r²SCAN run on Sc12Co6Sn [Im-3, cubic] finished: magnetic moment = 0.02 μB per atom
r2SCAN+U run on BiCrO4F [P21/c] finished: magnetic moment = 0.00 μB per atom
r²SCAN run on CaAs2O6 [P6_3/mcm, hexagonal] finished: magnetic moment = 0.00 μB per atom
r²SCAN run on Fe3NiP2 [Pmc21] (remark: the magnetic order is undecided) finished: magnetic moment = 0.68 μB per atom
r²SCAN run on Sc2Ni12P7 [P-6, hexagonal] finished: magnetic moment = 0.00 μB per atom
r2SCAN+U run on Ba3SrY8Cu4O20 [Pm] finished: magnetic moment = 0.00 μB per atom
r²SCAN run on InGaTe3 [Cc, monoclinic] finished: magnetic moment = 0.00 μB per atom
r²SCAN run on MgFe2PdO6 [R3, rhombohedral] finished: magnetic moment = 0.00 μB per atom
r²SCAN run on Mn2Co3Si [P63/mmc] finished: magnetic moment = 2.07 μB per atom
r²SCAN run on Zr2TaC3 [Immm, orthorhombic] finished: magnetic moment = 0.00 μB per atom
r²SCAN run on ThMnCo4 [Cmmm] finished: magnetic moment = 1.53 μB per atom
r²SCAN run on NaDyPb6 [P4/mmm] (remark: 4f moments left out) finished: magnetic moment = 0.00 μB per atom
r²SCAN run on ScHfN2 [P4/mmm, tetragonal] finished: magnetic moment = 0.00 μB per atom
r2SCAN+D4 run on Y2SeCl2 [R-3m, rhombohedral] finished: magnetic moment = 0.00 μB per atom
GGA-PBEsol run on LaPd2Ga3 [P6/mmm, hexagonal] finished: magnetic moment = 0.00 μB per atom
r2SCAN+rVV10 run on CaAs2P [P-1, triclinic] finished: magnetic moment = 0.00 μB per atom